Computed values

InGaZnO4 quenched into the amorphous state at 270 K ps⁻¹, O atom (bonded to 2 In, 1 Ga and 1 Zn; to 2 In and 1 Zn without the defect; 3.31 Å from the defect) at interstitial H (charge -1; as a hydroxyl; nearest metals Zn at 2.4 Å, Zn at 2.4 Å, In at 2.5 Å, Ga at 2.6 Å and In at 2.6 Å) by HSE06 on r2SCAN geometries (remark: such values missed their lab check; a learned potential made the glass; metals trap two of the electrons, and in HSE06 such forms are almost never as stable as charge +1) => quadrupole coupling C_Q of ¹⁷O -1.17 MHz